Simulation summary

Compound & Symmetry & System & Method & Result \\
\hline
tetragonal Ba2MgS2Br2 & I4/mmm, #139 & under biaxial strain of +3.6% in the (001) plane, other dimensions fixed & r²SCAN+D4 & mean biaxial stress (tension positive) 3.143 GPa \\
cubic TiTaFeCo & F-43m, #216 & - & r²SCAN & DOS within ~0.2 eV of EF 0.601 states/eV per atom; ⟨vF⟩ 3.356 10⁵ m/s; spin polarisation of the electronic states near the Fermi level 61.71 %; G_VRH 85.79 GPa; Young's modulus (Voigt–Reuss–Hill average) 222.8 GPa; C11 307.4 GPa \\